Computed values

diffusion of the N vacancy along the (0001) twin boundary in WC-type TaN
functional: PBEsol
remark: not checked against measurements
energy of the defect at the boundary minus that of the same defect in bulk TaN: -1.85 eV